DFT results

According to DFT-r2SCAN, Al2P7Sc5 (C2/m) ((010) in-plane biaxial strain of +1%) has a density of states within about 0.4 eV of the Fermi level of 0.110 states/eV per atom, an energy relative to the unstrained cell of 2.503 meV/atom and a mean in-plane stress, positive in tension of 2.260 GPa. According to TPSS, V3Ga2N (P4132) has a density of states within about 0.4 eV of the Fermi level of 0.611 states/eV per atom.